Calculated properties

| formula | case | method | remark | result |
|---|---|---|---|---|
| low-density non-crystalline InGaZnO₄ (mass density 5.24 g/cm³) | In atom (neighbours O at 2.01, 2.08, 2.09 and 2.11 Å; nearest metal Zn at 3.02 Å; 3.68 Å from the defect) at interstitial H (charge 0; as H on metal; nearest metals Zn at 1.8 Å, Ga at 3.1 Å, Zn at 3.2 Å, In at 3.2 Å and In at 3.3 Å) | LAK on r2SCAN geometries | a learned potential made the glass; the isotropic part lacks core polarization; this form is never the stable one in HSE06 | isotropic ¹¹⁵In hyperfine coupling -13.4 MHz; principal ¹¹⁵In hyperfine value (smallest in size) -12.2 MHz; principal ¹¹⁵In hyperfine value (middle in size) -13.4 MHz; principal ¹¹⁵In hyperfine value (largest in size) -14.5 MHz |
| electron ionization of gaseous Rh(CO)₂(NO) with neutral loss of Rh(CO)₂ to leave NO⁺ and 2 free electrons | - | B2GP-PLYP-D3(BJ)//ωB97X-D3(BJ) | not checked against measurements | thermochemical threshold energy at 0 K 11.54 eV |